When Zn on Hf's site near the interface of amorphous HfO2 on amorphous In3GaZn2O8 (2.5 Å into the amorphous HfO2 from interface 2, at a site bonded to 7 O) is calculated with HSE06 (remark: one site in one model; includes a wider rearrangement of the stack; involves a charge at which the stack's own anions bond to each other; this method missed its lab check; includes rebonding), the mass-weighted displacement ΔQ between the charge states (0/-2) is 13.1 amu^½ Å.